DFT results

At the r²SCAN level, K2Cr2TiS6 [C2/m] shows a hole effective mass along the a axis of 0.73 m₀, a hole effective mass along the b axis of 0.98 m₀ and an effective hole mass along the ab-plane normal of 41 m₀.